Computed values

α-cristobalite SiO2(101) with 4.9 single silanols per nm², band of the antisymmetric C-H stretch of CH2 bonded to C and Zn (one mode per cell) at the reacting site after the step O-SiMe3* + ZnEt2 → O-ZnEt* + SiMe3Et (earlier: SiMe3(NMe2) binds at O-H and loses NMe2 as HNMe2), 1.6 nm² cell / GGA-PBEsol (remark: not checked against measurements; the product may have lower forms; rough, from few k-points) / infrared intensity (per cell, summed over both in-plane directions) 7.9 km/mol
β-Si$_{3}$N$_{4}$(0001) with 6.0 NH$_{2}$/nm² and 6.0 NH/nm², band of the less bonded N-H stretch of hydrogen-bonded NH2 bonded to Hf and Si (one mode per cell) at the reacting site before the step N-HfCl3* + NH3 → N-HfCl2(NH2)* + HCl (earlier: HfCl4 binds at N-H and loses Cl as HCl), 1.5 nm² per periodic cell / rev-vdW-DF2 (remark: not checked against measurements) / infrared intensity (per cell, field normal to the surface) 0.3 km/mol